Task: estimate the r²SCAN+rVV10 on r²SCAN geometries result for one impact of a neutral 50 eV Ne atom on bare silicon (100) with p(2×2) dimer buckling (incident perpendicular to a 0 K slab, targeted 0.1 Å from the uppermost Si atom, undeflected path passing 0.10 Å from a top Si atom and 1.82 Å from one 1.4 Å below the top, at the instant of peak force on the projectile) (remark: not checked against measurements; the pseudopotentials make the closest collision's repulsion too low; one trajectory, not a mean).
Answer: E_pot relative to the resting slab plus the isolated projectile 27.67 eV

Q: What does PBEsol on r²SCAN geometries give for one impact of a neutral 25 eV Ar atom on hydroxylated m-HfO2(-111) (2.3 terminal + 2.3 bridging OH nm⁻²) (incident along the normal, aimed at a point 0.1 Å from the highest Hf atom, on a line that passes 1.78 Å from O 0.7 Å below the top and 0.10 Å from Hf 1.7 Å below the top, slab at 0 K, at the moment of the greatest force on the projectile) (remark: not checked against measurements; one trajectory, not a mean)?
A: The E_pot relative to the resting slab plus the isolated projectile is 19.60 eV.

Q: What does DFT-r2SCAN give for one impact of a neutral 50 eV Ar atom on clean (0001) surface of ruthenium (incident perpendicular to a 0 K slab, targeted 0.1 Å from the uppermost Ru atom, undeflected path passing 0.10 Å from a top Ru atom and 1.48 Å from one 2.0 Å below the top, at the instant of peak force on the projectile) (remark: not checked against measurements; one trajectory, not a mean)?
A: The E_pot relative to the resting slab plus the isolated projectile is 36.86 eV.

Task: estimate the DFT-r2SCAN result for one impact of a neutral 15 eV Ar atom on rearranged amorphous Al2O3 with F (incident normally, aim point 0.1 Å from the uppermost atom, F, path passing F 1.3 Å above the top at 0.07 Å and Al at the top at 0.98 Å, slab at 0 K, at the instant the projectile feels the largest force) (remark: not checked against measurements; one trajectory, not a mean; a learned potential made the glass).
Answer: E_pot relative to the resting slab plus the isolated projectile 6.16 eV

Q: What does r²SCAN+rVV10 on r²SCAN geometries give for one impact of a neutral 25 eV H atom on 1L-WS2 (incident along the normal, aimed at a point 0.1 Å from the highest W atom, on a line that passes 1.77 Å from S at the top and 1.80 Å from S at the top, slab at 0 K, at the moment of the greatest force on the projectile) (remark: not checked against measurements; one trajectory, not a mean)?
A: The E_pot relative to the resting slab plus the isolated projectile is 24.41 eV.

Task: estimate the PBEsol on r²SCAN geometries result for one impact of a neutral 25 eV Ar atom on non-crystalline SiO2 with Si-CH3 groups at 4.1 per nm² (incident along the normal, on a line that passes 0.98 Å from H 1.2 Å above the top and 1.54 Å from H 1.4 Å above the top, slab at 0 K, at the moment of the greatest force on the projectile) (remark: not checked against measurements; one trajectory, not a mean; a learned potential made the glass).
Answer: E_pot relative to the resting slab plus the isolated projectile 10.06 eV

Task: estimate the r²SCAN+rVV10 on r²SCAN geometries result for one impact of a neutral 25 eV Ar atom on bare germanium (100) with p(2×2) dimer buckling (straight down the normal, aimed 1.00 Å off the Ge atom sitting 1.6 Å below the top and 1.57 Å off the Ge atom sitting 3.0 Å below the top, slab at 0 K, at the point of strongest force on the projectile) (remark: not checked against measurements; one trajectory, not a mean).
Answer: E_pot relative to the resting slab plus the isolated projectile 11.00 eV